Formula & Space group & Method & Result & measured \\
\hline
α-MgH2 & P42/mnm & HSE06 hybrid DFT & calculated least direct gap 5.78 eV & - \\
KLu₂F₇ & Cmmm, No. 65 & HSE06 hybrid DFT & calculated least direct gap 8.64 eV & - \\
tetragonal perovskite KBiTi₂O₆ & - & HSE06 hybrid DFT & calculated least direct gap 3.91 eV; calculated band gap with spin-orbit coupling 3.42 eV & K0.5Bi0.5TiO3 (alloy, P4mm): optical gap = 3.01 eV (ceramic, direct-gap Tauc plot, UV-visible Tauc plot), optical gap = 3.01 eV (ceramic, direct, UV-visible) \\
Ca₂BeI₄Br₂ & Cm, No. 8 & r²SCAN+rVV10 & calculated least direct gap 4.13 eV & - \\